DFT results

the reaction WO2* → WO* + O* on Si-terminated tetragonal WSi2(112) precovered with 12.1 O per nm², 1.24 nm² cell
functional: rev-vdW-DF2
remark: this method missed its lab check on clean surfaces' barriers; the surface itself rearranges; the layer rearranges into a higher form than its reference, and a lower one may exist; may include a further rebuilding of the surface; any barrier to entering the layer is left out; no saddle, and the path may rise further
top of the proposed energy profile, with the gas-phase reactant as the zero of energy: -2.82 eV

elementary step Al(C2H5)3* → Al(C2H5)2* + C2H5* on RhAl(110) (Al/Rh termination) precovered with 3.0 CH2CHCH2 per nm², simulation cell of 1.01 nm² in the surface plane
functional: r2SCAN+rVV10//rev-vdW-DF2
remark: the same calculation in rev-vdW-DF2 missed its lab check on clean surfaces' barriers; the barrier may be too high, as the path starts above the reactants' lowest state; no saddle was found on the path
top of the proposed energy profile, with the gas-phase reactant as the zero of energy: -0.94 eV
ΔE_max of the proposed path (covered − clean surface, gas-phase reference): 0.90 eV

reaction Sc(acac)3* → Sc(acac)2* + acac* on Al/Sc-terminated Al3Sc(111) precovered with 2.5 CH3CH(CH2)CH3 per nm², 2.03 nm² cell, acac: acetylacetonate
functional: RPBE//rev-vdW-DF2
remark: the layer rearranges into a higher form than its reference, and a lower one may exist; no saddle, and the path may rise further
top of the proposed energy profile, with the gas-phase reactant as the zero of energy: 4.53 eV

reaction Co(tmeda)Cl2* → Co(tmeda)Cl* + Cl* on Co/Si-terminated CoSi(100) precovered with 2.6 N(CH3)2 per nm², 1.56 nm² cell, tmeda: tetramethylethylenediamine
functional: RPBE//rev-vdW-DF2
remark: any barrier to entering the layer is left out; no saddle was found on the path; the top lies below the separated reactants or products
top of the proposed energy profile, with the gas-phase reactant as the zero of energy: 0.67 eV

HCl* → Cl* + H* on Al-terminated NiAl(100)
functional: r2SCAN+rVV10//rev-vdW-DF2
remark: the same calculation in rev-vdW-DF2 missed its lab check; probably too high; no saddle, as the path falls straight to the products; a reactant or product has no intact minimum
top of the proposed energy profile, with the gas-phase reactant as the zero of energy: -0.56 eV